Calculated properties

ωB97M-V//r2SCAN+rVV10 run on SiOCH, modeled as methylated amorphous SiO₂ with 2.8 Si-CH₃ and 1.4 OH per nm², reaction [CH2O3S]H* + RuO4 → [CH2O3S]ORuO2(OH)* at a full inhibitor layer of methanesulfonic acid (bound by MeSO3H + OH* → CH3SO3* + H2O; 0.7 per nm²), surface cell area 1.45 nm² (remark: not checked against measurements; an unconfirmed saddle; its electronic state is in doubt; one patch of a glass that a learned potential made; the slab may have a lower form) finished: TS energy relative to separated reactants = 1.21 eV, Ea from the adsorbed state = 1.67 eV